Simulation summary

1. IrIn2 [Fddd], +3% biaxial strain in the (001) plane: vdW-DF3-opt1 electronic density of states near the Fermi level (within about 0.4 eV) 0.561 states/eV per atom, E_strain 21.48 meV atom⁻¹, avg. in-plane stress (+ = tension) 5.420 GPa
2. CsCl-type RuGa, +1.5% biaxial strain in the (001) plane, other dimensions held: DFT-PBEsol (remark: without LO-TO splitting) maximum zone-center phonon frequency (no LO-TO splitting) 208 1/cm
3. CoRh3Sb4S4 [R3]: TASK theoretical smallest direct gap 1.379 eV
4. GdAlH6 [R-3m]: DFT-HSE06 (remark: doubtful: it includes the strain energy of another functional's geometry) E_f -0.32 eV/atom